DFT results

compound; symmetry; system; theory; remark; migration barrier for diffusion along [010] (without zero-point energy) [eV]; migration barrier for diffusion along [010] (with zero-point energy from r2SCAN) [eV]
Ni2Si; Pnma; B migration by the interstitial mechanism; r2SCAN+rVV10 on rescaled r2SCAN geometries; "not checked against measurements; reaching this path from the most stable site may cost more"; 0.54; 0.51